With r2SCAN meta-GGA, we obtain for the TiAg2Al(110) surface in P4/mmm, no. 123 (film 6.3 angstroms in thickness) a work function of 4.28 eV.